Computed values

Q: What does DFT (PBEsol) give for adsorbed atomic H on the (110) surface of W [Im-3m] (unreconstructed, with the step along [1-11], on the vicinal (5 4 -1) surface with terraces 11.6 Å wide, one H per 8.2 Å of step, with H at the step, bonded to 2 W of the terrace and 1 W of the step's foot) (remark: not checked against measurements; on a coarse k-mesh; may be a saddle)?
A: The relative energy (lowest-energy step site set to zero) is 0.25 eV.